Compound & Symmetry & System & Theory & Surface energy γ [J m-2] \\
\hline
orthorhombic Sr$_2$PdO$_4$(010) surface & Pbam & 9.8 Å thin film & r2SCAN+D3(BJ)-ATM & 1.73 \\
BaSn2Te3 & Pmc21 & (110) surface, 8.2 Å film & PET-MAD-S 1.6 (machine-learned potential) & 0.33 \\
monoclinic Mg$_4$Co(001) surface & C2/c & 7.8 Å thin film & MACE-MPA-0 (machine-learned potential) & 0.68 \\
hexagonal Sc$_3$Zn$_4$Si$_2$(10$\bar{1}$0) surface & P$\bar{6}$2m & 5.6 Å thin film & GGA-PBEsol & 1.77 \\